First-principles data

| formula | space group | system | method | result |
|---|---|---|---|---|
| Mo2Si3C5 | Cm, no. 8 | neutral antisite Si on the Mo sublattice, 30-atom supercell | r2SCAN+SOC | mean density of states in a window of roughly ±0.4 eV centred on EF 0.238 states/eV per atom |
| AlZn2Au4Mg | R-3m, no. 166 | substitutional Ge on the Al site, 1 out of 4 | vdW-DF2 | mean density of states in a window of roughly ±0.4 eV centred on EF 0.267 states/eV per atom |
| Al7Cu2Y2Ca | C2/m, no. 12 | neutral Al vacancy (7-fold site), 36-atom supercell | PBEsol | mean density of states in a window of roughly ±0.4 eV centred on EF 0.462 states/eV per atom |
| HfZr3TiN5 | I4mm | F substituting for N (next to 4 Hf and 2 Zr), 1 in 25 | r2SCAN+D3(BJ) | mean density of states in a window of roughly ±0.4 eV centred on EF 0.365 states/eV per atom |
| Au3Ag2 | I4/mmm | neutral Ag interstitial, 25-atom cell | PBEsol | mean density of states in a window of roughly ±0.4 eV centred on EF 0.246 states/eV per atom |
| Cr3Nb2Ta2 | P3m1, no. 156 | - | MS-B86bl | mean density of states in a window of roughly ±0.4 eV centred on EF 0.904 states/eV per atom |
| AgLaMg2 | F-43m, no. 216 | substitutional Al on the Mg site (next to 4 Ag and 4 Mg), 1 out of 16 | r2SCAN | mean density of states in a window of roughly ±0.4 eV centred on EF 0.498 states/eV per atom |
| Cu2Y2Mg | P4/mbm, no. 127 | neutral antisite Mg on the Y sublattice, 30-atom supercell | LDA | mean density of states in a window of roughly ±0.4 eV centred on EF 0.824 states/eV per atom |
| Co4ZrGe6 | I-42m, no. 121 | - | r2SCAN | mean density of states in a window of roughly ±0.4 eV centred on EF 0.521 states/eV per atom |
| MoSi2-type Ti2Pd | I4/mmm | Sc substituting for Ti, 1 in 18 | SCAN+rVV10 | mean density of states in a window of roughly ±0.4 eV centred on EF 0.703 states/eV per atom |
| TiScO | P4/nmm, no. 129 | substitutional W on the Ti site, 1 out of 8 | mBEEF | mean density of states in a window of roughly ±0.4 eV centred on EF 0.709 states/eV per atom |
| YAu2Si2 | I4/mmm | In substituting for Si, 1 in 10 | PBEsol | mean density of states in a window of roughly ±0.4 eV centred on EF 0.262 states/eV per atom |
| Y8SnSb3Te4 | R-3m | - | optB88-vdW | mean density of states in a window of roughly ±0.4 eV centred on EF 0.367 states/eV per atom |
| AlW4Se8 | F-43m, no. 216 | substitutional Br on the Se site (4-fold site), 1 out of 16 | GFN1-xTB (tight binding) | mean density of states in a window of roughly ±0.4 eV centred on EF 0.540 states/eV per atom |
| ordered Hf2.5Ti1.5Ru | P1, no. 1 | - | OFR2 | mean density of states in a window of roughly ±0.4 eV centred on EF 1.093 states/eV per atom |
| Al3Fe2Ca | Cmcm, no. 63 | neutral Al vacancy (8-fold site), 24-atom supercell | HSE12s | mean density of states in a window of roughly ±0.4 eV centred on EF 0.326 states/eV per atom; spin polarisation of the electronic states near the Fermi level -5.16 %; net spin magnetisation per cell 20.11 μ_B; largest single-site spin moment (m_max) 2.876 μ_B |
| ZnTi4N3 | P63/mmc, no. 194 | - | PBEsol | mean density of states in a window of roughly ±0.4 eV centred on EF 0.468 states/eV per atom |
| NiPt2HfSi4 | Pm, no. 6 | substitutional Al on the Si site (next to 2 Ni), 1 out of 16 | HSE06 | mean density of states in a window of roughly ±0.4 eV centred on EF 0.258 states/eV per atom |
| Ni8Co4Fe3Mn | Pmm2, no. 25 | - | BLYP | mean density of states in a window of roughly ±0.4 eV centred on EF 0.913 states/eV per atom; spin polarisation of the electronic states near the Fermi level -28.11 %; largest single-site spin moment (m_max) 3.002 μ_B |
| Zn4La2MgSi3 | C222, no. 21 | substitutional Al on the Zn site (site 1 of 3), 1 out of 12 | mTASK | mean density of states in a window of roughly ±0.4 eV centred on EF 0.305 states/eV per atom |
| NbHfN2 | P-6m2, no. 187 | substitutional Bi on the Nb site (site 1 of 2), 1 out of 12 | r2SCAN | mean density of states in a window of roughly ±0.4 eV centred on EF 0.285 states/eV per atom |
| RhCaSiN | P4/nmm, no. 129 | neutral Si vacancy, 32-atom supercell | HSE06 | mean density of states in a window of roughly ±0.4 eV centred on EF 0.097 states/eV per atom |
| Ir14PtAl3 | Cmmm | middle pair | HSE06 | mean density of states in a window of roughly ±0.4 eV centred on EF 0.627 states/eV per atom |
| gamma′-Ni3Al | Pm-3m | Cu substituting for Ni, 1 in 24 | HSE06 | mean density of states in a window of roughly ±0.4 eV centred on EF 0.258 states/eV per atom; spin polarisation of the electronic states near the Fermi level 1.00 %; net spin magnetisation per cell 9.898 μ_B; largest single-site spin moment (m_max) 0.618 μ_B |